DFT results

Calculations on NH4La(SO4)2 (P21/m) with r²SCAN shifted to the HSE06 gap yield a lowest photon energy with direct absorption coefficient α_dir ≥ 1 μm⁻¹ of 7.65 eV, a calculated absorption edge offset above Eg of 0.15 eV, a lowest photon energy with direct absorption coefficient α_dir ≥ 10 μm⁻¹ of 7.72 eV, an α_dir(589 nm) of 0.00 per μm and a photovoltaic efficiency limit of a 0.5 μm film from direct optical transitions of 0.0 %.